Formula	Symmetry	Case	Method	Remark	Result	measured
trigonal WMoS2Te2	P3m1	Br-for-S substitution (next to 3 Mo), site fraction 1/8	r²SCAN+rVV10	doubtful: it includes the strain energy of another functional's geometry	substitution energy E_sub 1.02 eV	-
orthorhombic MnCoSi (manganese cobalt silicide)	Pnma	-	r²SCAN+rVV10	-	density of states N(E) averaged over approximately EF ± 0.4 eV 0.408 states/eV per atom; spin polarization near the Fermi level -34.18 %; maximum atom-resolved spin moment 3.103 Bohr magnetons	ordered moment 2.6 μB (TiNiSi type, for Mn)
tetragonal RhNiAs (rhodium nickel arsenide)	P4/nmm	(100) surface, slab thickness = 8.9 Å	DFT-r2SCAN	-	density of states N(E) averaged over approximately EF ± 0.2 eV 0.506 states/eV per atom	-
KNa2Cl3	Immm	-	WC	-	lowest optical phonon frequency at Γ (imaginary shown as negative) 71.66 cm⁻¹	-
(11-20) rhombohedral cesium hexafluoroarsenate surface	R-3	slab thickness = 3.7 Å	DFT-PBE	doubtful: it includes the strain energy of another functional's geometry	E_surf 0.06 J m⁻²	-
monoclinic molybdenum diselenide	P21/m	freestanding sheet, 2 layers thick	r²SCAN+D3(BJ)	-	⟨dNN⟩ 2.535 angstrom; z_max − z_min of the atomic positions 10.15 angstrom; mean layer spacing 6.435 angstrom	-
(110) gallium antimonide-I surface	-	slab thickness = 8.8 Å	DFT-HSE06	-	IP 4.93 eV	ionisation energy 4.76 eV (single crystal, (110) face, photoelectric threshold)
(110) tetragonal Rb3BrI2 surface	P4/mmm	slab thickness = 6.0 Å	HSE06@PBE	-	theoretical band gap Eg 4.33 eV	-
cubic Mg3ZnO4 (magnesium zinc oxide)	Pm-3m	-	SevenNet-0 (machine-learned potential)	-	maximum phonon frequency at Γ (simulation cell) 467.5 cm⁻¹; mixing energy relative to ZnO and MgO in the Fm-3m structure -7.189 meV/atom	-
(110) B2 CoFe surface	Pm-3m	slab thickness = 11.9 Å	DFT-PBE	-	magnetic moment per atom 2.22 μB per atom	-
trigonal Ga2AlSb3 (gallium aluminum antimonide)	P3m1	(11-20) surface, slab thickness = 4.4 Å	DFT-PBE	-	electron affinity χ 3.83 eV	-
(11-20) hexagonal silver oxide surface	-	slab thickness = 4.6 Å	DFT-PBEsol	-	density of states N(E) averaged over approximately EF ± 0.2 eV 0.973 states/eV per atom	-
monoclinic Co2AgCu4 intermetallic	C2/m	-	EAM (force field)	-	GH 30.84 GPa; Hill Young's modulus EH 85.26 GPa; Voigt-Reuss-Hill Poisson ratio ν_VRH 0.382; vL (polycrystal) 4.239 km/s; transverse sound velocity vt of the polycrystalline aggregate 1.851 km/s; Debye temperature (elastic) 267.1 K	-
TlBiS2	R-3m	neutral S vacancy, 28-atom cell, from the pure elements	DFT (LDA)	doubtful	energy of formation 1.86 eV	-
(001) tetragonal lithium indium oxide surface	I41/amd	slab thickness = 7.1 Å	MACE-MPA-0 (machine-learned potential)	-	E_surf 0.81 J m⁻²	-
hexagonal W2MoN3 (tungsten molybdenum nitride)	P-6m2	neutral interstitial B, relative to the pure elements, supercell of 24 atoms	DFT (LDA)	-	energy of formation 2.28 eV	-
rhombohedral SnSi4C5	R3m	-	PET-OMat-S (machine-learned potential)	-	GH 155.2 GPa; Hill Young's modulus EH 361.2 GPa; C11 391.6 GPa; C12 86.06 GPa; C13 43.68 GPa; C33 481.7 GPa	-
tetragonal BaMn2P2 (barium manganese phosphide)	I4/mmm	-	vdW-DF-C09	doubtful: it includes the strain energy of another functional's geometry	ΔHf -0.83 eV atom⁻¹	-
orthorhombic Ta3NbO10 (tantalum niobium oxide)	Amm2	neutral missing O atom (site 1 of 6), relative to the pure elements, supercell of 28 atoms	DFT-PBEsol	doubtful: it includes the strain energy of another functional's geometry	energy of formation 6.50 eV	-
cubic Pd3Li intermetallic	Pm-3m	As-for-Li substitution, site fraction 1/8	PET-OMat-S (machine-learned potential)	-	substitution energy E_sub 0.12 eV	-
(001) monoclinic zirconium titanate surface	C2/m	slab thickness = 7.2 Å	rigid-ion Morse (force field)	-	E_surf 2.60 J m⁻²	-
tetragonal CsKHI	P4mm	Te-for-I substitution, site fraction 1/8	DFT (LDA)	-	net spin magnetisation per cell 1 Bohr magnetons; maximum atom-resolved spin moment 0.140 Bohr magnetons	-
monoclinic Ge2Bi2Te5	Cm	-	DFT-PBEsol	doubtful: the gap is so narrow that the bands may be inverted	CBM effective mass 0.14 mₑ	-
orthorhombic SnSi3 (tin silicide)	Pmn21	neutral missing Sn atom, periodic cell with 32 atoms	DFT (LDA)	doubtful	net spin magnetisation per cell 0.195 Bohr magnetons; maximum atom-resolved spin moment 0.202 Bohr magnetons	-